Computed values

- Dy2AlGe2 (No. 127): DFT (r2SCAN) resistivity times mean free path along worst axis 31.2 ×10⁻¹⁶ Ω m²
- Cu2MnSn (No. 225): DFT (r2SCAN) interband ε2 (0.5 eV) 23, interband ε2 (0.75 eV) 10, interband ε2 (1 eV) 7.4, interband ε2 (1.25 eV) 8.1, interband ε2 (1.5 eV) 15, interband ε2 (2 eV) 25